Relaxed structures from a DFT study of an O vacancy near the interface of Hf0.5Zr0.5O2/SiO2 on Si(001)

They can include metastable forms and reference structures, such as a clean host or a free molecule. Learned potentials proposed many of the starting structures, and made any amorphous part.

A periodic cell (H8Hf34O259Si244Zr32, charge -2), relaxed in HSE06:
577
Lattice="10.8885 10.8885 0 -10.8885 10.8885 0 1.0861 -0.355 38.0228" pbc="T T T"
O -2.561 8.087 0.221
O 2.847 13.602 0.156
O -2.51 19.049 0.2
Si -1.414 9.237 0.301
Si 4.024 14.725 0.317
Si -5.994 15.516 0.259
Si -1.356 20.246 0.279
Si 0.674 0.793 0.387
Si 2.055 6.97 0.425
Si 1.587 12.606 0.436
Si 1.992 17.965 0.406
Si -3.688 6.957 0.524
Si -6.819 9.429 0.477
Si 4.104 9.353 0.459
Si -3.651 17.907 0.462
Si -3.431 12.7 0.638
Si 7.516 12.654 0.612
Si -1.748 14.461 0.642
Si -1.681 3.508 0.662
Si 0.26 8.091 1.565
Si 2.816 10.919 1.636
Si -8.136 11.042 1.557
Si 0.234 19.069 1.573
Si 3.104 5.309 1.678
Si -2.422 10.893 1.725
Si 5.667 13.643 1.68
Si -5.295 13.71 1.653
Si 3.01 16.347 1.732
Si 0.142 2.592 1.811
Si -2.573 5.347 1.806
Si -5.266 8.196 1.757
Si 5.643 8.151 1.754
Si 8.466 10.869 1.76
Si -2.609 16.298 1.786
Si 0.082 13.647 1.86
Si -6.635 12.255 2.946
Si 1.559 4.068 2.989
Si -1.106 6.757 3.011
Si 1.52 9.504 3.013
Si -9.342 9.571 2.988
Si 4.255 12.248 2.996
Si -1.105 17.674 2.989
Si -6.56 6.802 3.138
Si 4.311 6.751 3.101
Si -3.858 9.553 3.065
Si 6.995 9.555 3.066
Si -3.971 14.979 3.143
Si 1.544 15.037 3.079
Si -1.156 1.298 3.232
Si -3.976 4.094 3.174
Si -1.115 12.169 3.2
Si 0.221 5.407 4.396
Si -2.487 8.139 4.377
Si -7.993 8.203 4.388
Si 2.913 8.154 4.384
Si -5.282 10.91 4.369
Si 5.604 10.892 4.408
Si -7.969 13.599 4.364
Si -2.549 13.597 4.437
Si 2.913 13.616 4.386
Si 0.196 16.374 4.446
Si -2.497 19.038 4.371
Si -2.576 2.694 4.477
Si -5.262 5.459 4.541
Si -10.654 10.827 4.496
Si 0.246 10.818 4.498
Si -5.253 16.34 4.524
Si -1.167 4.077 5.779
Si 4.24 4.061 5.786
Si -3.842 6.82 5.812
Si 1.55 6.796 5.751
Si -6.604 9.535 5.764
Si -1.162 9.477 5.798
Si 4.26 9.519 5.773
Si -9.294 12.246 5.783
Si -3.92 12.237 5.767
Si 1.592 12.243 5.793
Si 6.947 12.235 5.804
Si -1.162 14.967 5.779
Si 4.238 14.959 5.81
Si -3.844 17.706 5.8
Si 1.559 17.729 5.778
Si -1.165 20.37 5.796
Si 0.204 2.71 7.132
Si 2.902 5.451 7.125
Si 0.201 8.123 7.149
Si -5.238 8.179 7.142
Si 5.652 8.174 7.139
Si -2.539 10.874 7.107
Si 8.35 10.87 7.117
Si -5.263 13.603 7.13
Si 0.203 13.604 7.137
Si 2.896 16.354 7.137
Si -2.505 5.433 7.169
Si -7.948 10.894 7.158
Si 2.934 10.888 7.169
Si 5.613 13.605 7.157
Si -2.509 16.324 7.165
Si 0.193 19.034 7.168
Si -1.184 1.348 8.475
Si -3.902 4.07 8.503
Si 1.551 4.101 8.487
Si -6.603 6.797 8.494
Si -1.156 6.794 8.538
Si 4.28 6.792 8.485
Si -9.327 9.517 8.498
Si -3.87 9.536 8.502
Si 1.553 9.504 8.494
Si 7.014 9.533 8.505
Si -1.185 12.234 8.473
Si -6.585 12.256 8.521
Si 4.292 12.253 8.536
Si -3.902 14.954 8.493
Si 1.551 14.992 8.493
Si -1.156 17.681 8.539
Si 2.943 2.773 9.837
Si 0.155 10.85 9.825
Si 11.047 10.857 9.828
Si 2.937 13.662 9.848
Si 0.202 5.429 9.886
Si 5.636 5.432 9.857
Si -7.947 8.17 9.86
Si -2.531 8.168 9.88
Si 2.942 8.165 9.857
Si 8.356 8.165 9.882
Si -5.205 10.902 9.87
Si 5.683 10.9 9.875
Si -2.551 13.583 9.854
Si 8.339 13.583 9.857
Si 0.199 16.319 9.89
Si 5.636 16.323 9.866
Si 1.551 1.368 11.073
Si 1.545 12.251 11.074
Si -1.212 4.073 11.197
Si -3.912 6.807 11.221
Si 1.576 6.81 11.22
Si 6.974 6.803 11.218
Si -6.543 9.524 11.2
Si 4.342 9.521 11.2
Si -1.214 14.959 11.198
Si 1.576 17.699 11.222
Si 4.306 4.095 11.271
Si -1.193 9.528 11.268
Si 9.697 9.528 11.266
Si -3.871 12.236 11.289
Si 7.017 12.237 11.291
Si 4.305 14.984 11.277
Si 0.166 2.644 12.436
Si -7.932 10.964 12.404
Si 2.955 10.962 12.404
Si 0.162 13.529 12.437
Si -2.56 5.454 12.574
Si 2.958 5.508 12.609
Si -5.216 8.172 12.636
Si 0.212 8.165 12.581
Si 5.672 8.169 12.635
Si -2.562 16.341 12.573
Si 2.956 16.397 12.612
Si 0.211 19.054 12.581
Si -2.566 10.842 12.701
Si 8.324 10.841 12.701
Si -5.221 13.611 12.659
Si 5.668 13.61 12.663
Si 1.523 4.035 13.71
Si 1.522 14.921 13.709
Si -9.231 9.597 13.751
Si 1.657 9.596 13.752
Si -1.168 6.808 13.93
Si -6.619 12.196 13.928
Si -1.113 12.203 13.936
Si 4.268 12.194 13.928
Si 9.778 12.204 13.933
Si -1.169 17.696 13.928
Si -3.886 15.004 14.028
Si 7.004 15.005 14.03
Si -6.644 6.916 14.056
Si 4.244 6.914 14.055
Si -3.892 9.471 14.153
Si 6.997 9.47 14.151
Si 2.616 2.514 15.07
Si 0.035 5.172 15.064
Si 2.615 13.401 15.07
Si 0.034 16.06 15.062
Si 0.557 0.183 15.168
Si -2.171 2.964 15.192
Si -7.615 8.775 15.222
Si 3.274 8.773 15.222
Si -5.797 10.398 15.23
Si 5.091 10.396 15.229
Si 0.556 11.071 15.169
Si -2.173 13.852 15.192
Si -5.038 5.766 15.321
Si 5.85 5.764 15.321
Si -2.652 7.84 15.469
Si 8.236 7.838 15.467
O 1.557 1.394 15.612
O 1.556 12.281 15.613
O -1.056 4.079 15.676
O -1.059 14.968 15.676
O -3.829 6.76 15.784
O 7.059 6.759 15.782
H 0.817 5.797 16.153
H 0.817 16.684 16.151
O 3.045 3.319 16.418
O 3.045 14.207 16.417
O -2.725 13.094 16.534
O 8.166 13.093 16.534
O 0.322 10.258 16.58
H -5.521 10.824 16.633
H 5.369 10.821 16.631
O 0.322 21.148 16.58
O 5.123 5.402 16.737
O 2.501 8.666 16.701
O 5.122 16.292 16.737
O 2.501 19.556 16.702
O -1.978 8.1 16.959
O -1.978 18.988 16.957
Si 1.296 9.375 17.545
Si 1.295 20.265 17.545
O -4.412 14.45 17.941
O 6.476 14.45 17.937
Si 2.584 3.389 17.962
O -0.847 5.937 18.012
Si -3.025 13.623 18.028
Si 7.863 13.623 18.027
Si 2.584 14.278 17.962
O -0.848 16.826 18.011
O 1.068 4 18.092
Si 5.31 4.658 18.145
O 1.068 14.889 18.092
Si 5.311 15.546 18.143
Si -1.095 7.527 18.202
O 0.343 8.263 18.232
Si -1.096 18.416 18.201
O 0.342 19.152 18.231
O -1.664 3.499 18.509
O -1.664 14.388 18.509
O 3.822 4.213 18.642
O -8.236 12.803 18.593
O 2.652 12.803 18.593
O 3.823 15.101 18.641
Si -0.386 4.516 18.652
O -8.917 10.271 18.715
O 1.972 10.271 18.715
Si -0.386 15.405 18.652
O -3.414 12.414 19.001
O 7.472 12.415 19.002
O -4.963 5.585 19.323
O 5.924 5.587 19.323
Si -8.829 11.659 19.547
Si 2.06 11.658 19.546
O -1.861 7.774 19.642
O -1.863 18.662 19.64
O 0.554 1.262 19.926
O 0.555 12.149 19.927
O -4.239 10.113 20.011
O 6.647 10.114 20.012
O -0.168 4.754 20.228
O -0.168 15.643 20.228
Si -3.363 11.465 20.291
Si 7.524 11.465 20.292
O -1.774 11.157 20.493
O 9.113 11.158 20.491
Si -4.513 5.228 20.837
Si -4.514 16.117 20.838
O -7.961 11.505 20.896
O 2.929 11.504 20.895
Si -0.508 1.042 21.095
O -3.065 4.587 21.118
Si -0.507 11.93 21.096
O -3.066 15.476 21.118
Si -1.677 8.02 21.238
Si -1.679 18.909 21.236
Hf -4.888 8.829 21.338
Hf 5.999 8.83 21.341
O -4.524 6.702 21.53
O 6.363 6.703 21.531
O -5.603 15.084 21.487
O 5.286 15.083 21.486
O -0.501 8.971 21.616
O -0.501 19.859 21.611
O 3.263 5.793 21.725
O -3.821 12.132 21.678
O 7.066 12.132 21.679
O 3.264 16.68 21.722
Zr -1.161 4.494 21.846
Zr -1.163 15.382 21.845
O -0.856 2.432 21.923
O -6.736 8.268 21.933
O 4.152 8.268 21.935
O -0.855 13.321 21.924
O -1.553 6.618 22.097
O -3.021 8.6 22.051
O 7.868 8.601 22.051
O -1.554 17.507 22.097
O 2.862 3.181 22.217
O 1.562 7.718 22.208
O 2.862 14.069 22.215
Si 3.897 15.289 22.248
O 1.563 18.606 22.203
Si 3.897 4.401 22.251
O 0.137 0.301 22.385
Si 3.029 7.218 22.431
O 0.137 11.19 22.387
Si 3.029 18.106 22.427
O -5.458 10.287 22.627
O 5.428 10.288 22.629
Hf -7.747 11.961 22.808
Hf 3.142 11.961 22.806
O 0.399 4.814 23.191
Zr 0.698 9.254 23.169
O 0.399 15.701 23.19
Zr 0.697 20.142 23.164
O -8.297 9.997 23.316
O 2.592 9.999 23.319
Zr -3.295 6.667 23.371
Zr -3.296 17.556 23.371
Hf -4.301 11.773 23.575
Hf 6.586 11.774 23.577
O -5.997 12.844 23.611
O 4.889 12.842 23.614
O 1.591 1.848 23.762
O 1.593 12.736 23.762
O 3.848 4.627 23.905
O -4.415 5.05 23.871
O 3.848 15.516 23.902
O -4.415 15.94 23.872
Hf -0.449 1.577 23.993
O -2.028 4.906 23.979
Hf -0.448 12.464 23.995
O -2.473 12.896 24.044
O 8.413 12.898 24.044
O -2.028 15.793 23.977
O 3.354 7.237 24.099
O -5.003 7.642 24.099
O 5.885 7.643 24.1
O 3.354 18.125 24.096
Hf 1.85 3.854 24.229
Zr -6.443 9.232 24.178
Zr 4.445 9.232 24.183
Hf 1.851 14.743 24.228
O 0.588 7.858 24.726
O 0.587 18.745 24.721
Zr -0.456 6.051 24.79
O -2.158 7.475 24.836
O -0.251 10.662 24.803
O 10.632 10.662 24.799
Zr -0.456 16.939 24.789
O -2.158 18.362 24.837
O -4.643 10.191 24.946
O 6.246 10.192 24.947
Hf 5.047 5.955 25.046
Hf 5.047 16.843 25.044
O -7.172 11.239 25.119
O 3.718 11.236 25.129
Zr -3.377 14.537 25.075
Zr 7.511 14.537 25.076
O 0.12 3.092 25.313
O 0.122 13.98 25.314
O 1.393 5.507 25.502
O 1.394 16.396 25.5
O -4.31 12.607 25.569
O 6.578 12.606 25.572
Zr -6.345 13.109 25.775
Zr 4.542 13.109 25.778
O 2.712 3.033 25.95
O 2.712 13.923 25.95
O -5.298 14.938 25.98
O 5.589 14.938 25.98
Hf 2.157 7.341 26.079
O -7.179 8.796 26.084
O 3.709 8.795 26.089
Hf 2.159 18.231 26.072
O -4.176 6.294 26.377
O 6.711 6.294 26.378
O 3.767 6.068 26.571
O -2.259 9.778 26.591
O 8.628 9.776 26.592
O 3.769 16.957 26.569
O -1.092 6.025 26.664
O -1.092 16.91 26.662
Hf -2.576 7.604 26.847
Hf 8.312 7.602 26.848
Hf 10.539 10.465 26.849
Zr -4.058 10.661 26.822
Zr 6.833 10.661 26.823
O 1.47 0.8 26.919
O 1.279 9.143 26.942
Hf -0.348 10.462 26.855
O 1.473 11.688 26.926
O 1.277 20.033 26.934
O -2.895 3.776 26.97
Zr -7.86 10.493 26.977
Zr 3.03 10.492 26.984
O -2.893 14.662 26.968
O -0.944 1.492 27.122
O -0.938 12.378 27.124
Hf 0.938 2.738 27.227
Hf 0.94 13.627 27.226
O -6.167 11.796 27.392
O 4.717 11.802 27.401
O -4.356 8.825 27.627
O 6.525 8.826 27.624
Zr -4.381 4.95 27.956
Zr -4.379 15.836 27.957
O 1.912 6.901 28.116
O -0.918 7.942 28.109
O 1.916 17.792 28.108
O -0.919 18.828 28.105
O -3.605 12.057 28.232
O 7.281 12.058 28.237
O -0.492 3.949 28.262
O -0.49 14.833 28.262
O 2.258 3.786 28.39
O 2.257 14.677 28.392
Hf -2.003 13.418 28.462
Hf 8.884 13.422 28.464
O -5.962 14.574 28.51
O 4.924 14.574 28.512
Zr 3.367 5.493 28.572
O -2.858 6.203 28.606
Zr 3.367 16.386 28.57
O -2.856 17.087 28.605
Hf -0.925 5.886 28.834
Hf -0.922 16.772 28.832
O -5.669 6.426 28.915
O 5.218 6.424 28.915
O -0.264 10.352 28.939
O 10.621 10.352 28.931
O -8.106 9.732 28.951
O 2.776 9.733 28.963
Zr 0.828 8.534 29.067
Zr 0.829 19.422 29.056
Zr -5.267 12.801 29.279
Zr 5.618 12.802 29.278
O 0.919 1.891 29.419
O 0.926 12.777 29.434
Hf -5.096 8.357 29.47
Hf 5.783 8.356 29.467
O -3.579 14.374 29.478
O 7.307 14.381 29.481
O -5.462 10.492 29.7
O 5.419 10.49 29.703
O -7.14 12.415 29.942
O 3.749 12.415 29.962
O 0.193 6.95 30.194
O 0.204 17.835 30.181
Hf 2.362 2.976 30.285
O -1.622 12.778 30.338
O 9.266 12.786 30.34
Hf 2.366 13.872 30.287
O 2.914 5.102 30.448
O 7.398 8.247 30.442
O 2.918 15.996 30.447
O -3.492 8.246 30.467
Hf -7.258 10.39 30.592
Hf 3.63 10.385 30.602
Zr 0.007 11.395 30.669
Zr 10.895 11.395 30.659
O -1.328 4.69 30.812
O -1.323 15.572 30.815
O -6.451 8.506 30.969
O 4.431 8.501 30.971
O 0.892 9.375 30.977
O 0.9 20.267 30.959
O -5.038 13.422 31.331
O 5.852 13.424 31.331
Zr -2.957 14.156 31.496
Zr 7.932 14.164 31.5
O 1.982 0.872 31.643
O 1.057 3.701 31.725
O 1.98 11.758 31.677
O 1.068 14.594 31.73
Si -0.302 4.521 32.04
Si -3.154 8.436 32.033
Si 7.74 8.444 32.008
Si -0.294 15.41 32.041
O 3.507 3.383 32.147
O 3.512 14.281 32.149
O -3.81 15.854 32.129
O -3.799 4.969 32.173
O -1.684 18.781 32.246
Hf 0.304 18.779 32.238
O 2.416 7.225 32.343
O -1.697 7.867 32.278
Hf 0.291 7.881 32.251
O 2.425 18.118 32.335
O -3.39 9.98 32.419
O 7.493 9.988 32.385
O -0.992 11.036 32.376
O 9.894 11.039 32.365
Zr 2.525 5.191 32.568
Si -6.05 13.501 32.615
Si 4.839 13.507 32.609
Zr 2.532 16.092 32.57
O 0.358 5.829 32.7
O -3.071 12.617 32.706
O 7.815 12.62 32.704
O 0.362 16.724 32.694
O -4.362 7.627 32.849
O 6.538 7.629 32.824
O -7.675 9.86 32.754
O 3.23 9.858 32.767
O -6.609 12.004 32.93
O 4.77 5.988 33.04
Hf -6.809 7.984 33.046
Si -2.46 11.169 33.036
Si 8.423 11.167 33.019
O 4.277 12.019 32.961
O 4.756 16.874 33.036
O -1.124 3.627 33.146
Hf 4.074 7.969 33.052
Si -8.128 11.39 33.051
Si 2.766 11.38 33.074
O -1.101 14.5 33.148
Si -4.49 5.978 33.196
Si 6.417 5.981 33.166
O 5.434 14.219 33.945
O 0.297 8.734 34.031
O -5.477 14.2 33.959
O 0.366 19.674 33.989
O 1.928 0.852 34.338
O 1.942 11.68 34.39
O 2.475 5.251 34.504
O 2.466 16.153 34.512
O -3.624 16.755 34.541
O -3.692 5.873 34.606
O 8.264 10.982 34.632
O -2.604 11.003 34.651
Si -0.889 3.462 34.817
Si -0.878 14.351 34.82
O 3.433 7.655 34.901
O 3.458 18.55 34.897
O 0.642 2.941 35.119
O 0.645 13.779 35.151
O -1.559 18.403 35.193
O -1.619 7.477 35.341
O -2.081 13.434 35.334
O 8.812 13.404 35.323
O -1.194 15.838 35.339
O -1.259 4.929 35.367
O 3.496 13.427 35.413
Si -0.095 19.102 35.428
Si 1.951 1.971 35.535
O 3.499 2.516 35.488
Si -0.126 8.15 35.472
Si 1.969 12.842 35.538
Si -5.769 13.699 35.521
Si 5.121 13.691 35.48
Si -2.323 17.015 35.498
Si 2.475 17.407 35.545
Si -2.398 6.079 35.584
Si 2.47 6.493 35.551
O -4.666 12.479 35.61
O 6.218 12.478 35.598
Si -3.058 12.172 35.68
Si 7.831 12.152 35.664
O 0.953 6.995 35.794
O 0.975 17.946 35.786
O -0.067 9.209 36.721
O -5.456 14.701 36.719
O 5.435 14.684 36.728
O -0.094 20.161 36.66
O 1.761 1.258 36.928
O 2.884 5.913 36.995
O 1.882 12.145 36.991
O 2.876 16.834 37.002
O -2.932 17.038 36.972
O -3.021 6.009 37.074
O -2.706 11.725 37.171
O 8.161 11.702 37.159
H -0.195 3.576 37.324
H -5.048 9.603 37.286
H 5.808 9.58 37.258
H -0.18 14.477 37.316
O -6.773 7.903 38.004
O 4.101 7.869 38.018
